First-principles data

When SrCaSi (No. 131) is calculated with DFT-PBEsol, the VRH shear modulus G is 18.83 GPa, the Hill Young's modulus EH is 47.69 GPa, the single-crystal elastic constant C11 is 60.40 GPa, the single-crystal elastic constant C12 is 28.74 GPa, the single-crystal elastic constant C13 is 13.81 GPa and the single-crystal elastic constant C33 is 72.74 GPa.

When Mg2Cd3HgTe6 (No. 156) is calculated with PET-OMat-S (machine-learned potential) (remark: without LO-TO splitting), the highest-frequency Γ mode without LO–TO splitting is 257 cm-1.

We ran DFT-PBEsol on BaCu2As2 (No. 129) (+2.4% shear, axes [001] and [100]) and found that its lowest zone-centre optic mode frequency (negative when imaginary) is 52.22 cm-1.

We ran PET-OMAD-S (machine-learned potential) on AlGaSe5 (No. 82) and found that its average volume per atom is 23.6 A^3/atom.